Computed values

| formula | symmetry | case | functional | remark | result |
|---|---|---|---|---|---|
| YScInN3 | Imm2 | - | rSCAN | doubtful: it includes the strain energy of another functional's geometry | configurational energy relative to the ordered C2/m structure containing 71% unlike pairs -13.95 meV/atom |
| In6ScLa | P4/mmm | +2.4% equibiaxial strain in (001) | SevenNet-l3i5 (machine-learned potential) | - | elastic strain energy 4.462 meV/atom; half-trace of the in-plane stress tensor (compression negative) 1.127 GPa |